Calculated properties

mBJ run on TiFe2Ge in Fm-3m, cubic, in the HfFe2Ge lattice (remark: doubtful) finished: total magnetic moment per atom = 0.6 μB/atom
rVV10 run on C4H3N3 in Pc, monoclinic, uniaxial strain ε = +3% along [001] (remark: doubtful) finished: hole effective mass (harmonic mean over directions) = 4.798 mₑ
r2SCAN run on BeHgZn3Se5 in C222, orthorhombic, ordered C2 structure with 40% unlike-atom pairs finished: formation energy = -0.7 eV atom⁻¹
WC run on Li4HfS4 in I-42m finished: lowest zone-centre optic mode frequency (negative when imaginary) = 112.8 1/cm